{"formula": "ScAlN2", "sg": "P3m1", "case": "Se substituting for N (site 2 of 6), 1 in 18", "xc": "r2SCAN", "M_tot per cell [Bohr magnetons]": 1, "maximum spin magnetic moment on a single atom [Bohr magnetons]": 0.133}
{"formula": "cadmium gallium tin oxide (CdGa2SnO6)", "sg": "#164", "case": "neutral Ga vacancy, calculated in a cell of 30 atoms", "xc": "PBEsol", "M_tot per cell [Bohr magnetons]": 2.999, "maximum spin magnetic moment on a single atom [Bohr magnetons]": 0.702}
{"formula": "Cs2PtCl3F3", "sg": "Fmm2", "case": "neutral Cl-on-Pt antisite, 36-atom cell", "xc": "r2SCAN+rVV10", "M_tot per cell [Bohr magnetons]": 1}
{"formula": "As2Te3", "case": "S substituting for As (3-fold site) in a sheet, 12.5% S", "xc": "AM05", "remark": "doubtful", "M_tot per cell [Bohr magnetons]": 0.292, "maximum spin magnetic moment on a single atom [Bohr magnetons]": 0.090}
{"formula": "hexagonal CsMgCl3", "sg": "#194", "case": "neutral Cs vacancy, calculated in a cell of 30 atoms", "xc": "PBE", "remark": "doubtful: the moment doesn't fit the electron count, so bands are partly filled on this k-mesh", "M_tot per cell [Bohr magnetons]": 0.749, "maximum spin magnetic moment on a single atom [Bohr magnetons]": 0.041}
{"formula": "willemite-II Si3N4", "sg": "#220", "case": "neutral Si vacancy, calculated in a cell of 28 atoms", "xc": "r2SCAN", "M_tot per cell [Bohr magnetons]": 4, "maximum spin magnetic moment on a single atom [Bohr magnetons]": 0.510}
{"formula": "GeSi5N8", "sg": "#6", "case": "In incorporated on the Si sublattice (site 1 of 5), 1 in every 10 substituted", "xc": "PBE", "remark": "doubtful: the moment doesn't fit the electron count, so bands are partly filled on this k-mesh", "M_tot per cell [Bohr magnetons]": 0.567, "maximum spin magnetic moment on a single atom [Bohr magnetons]": 0.205}
{"formula": "MgCd5S3Se3", "sg": "#156", "case": "neutral Cd vacancy (site 5 of 5), calculated in a cell of 36 atoms", "xc": "PBE", "remark": "doubtful: the moment doesn't fit the electron count, so bands are partly filled on this k-mesh", "M_tot per cell [Bohr magnetons]": 1.536, "maximum spin magnetic moment on a single atom [Bohr magnetons]": 0.204}